First-principles data

* SnPb3STeSe2 (Pmm2): HSE06 calculated energy gap 0.71 eV
* Pb2ZnSnS4 (Pmm2): BEEF-vdW (remark: doubtful: the gap is so narrow that the bands may be crossed or inverted) calculated energy gap 0.12 eV